First-principles data

compound	space group	theory	formation energy [eV/atom]
KGa(CO3)2	R-3, no. 148	r²SCAN	-1.77
C5H4CaN2O5	P2_1/c, no. 14	r2SCAN+rVV10	-1.01
CuMnGaO4	P4_122, no. 91	r2SCAN+U	-1.69
K2TcOCl5	Pnma, no. 62	r2SCAN+rVV10	-1.68
C32H26N2O2S4	P-1, no. 2	r2SCAN+rVV10	-0.07
LaPdAgSn2	P4/nmm, no. 129	r²SCAN	-0.70
P3BrCl14	I4/m, no. 87	r2SCAN+rVV10	-0.80
ZnGa2Al	P4/mmm, no. 123	r²SCAN	0.10
CsInGa2I8	R-3, no. 148	r2SCAN+rVV10	-0.79
UCrB4	Pbam, no. 55	r²SCAN	-0.57
ZrNi2Pd	P4/mmm	r²SCAN	-0.50
Hf6TaSn	Pm-3, no. 200	r²SCAN	-0.06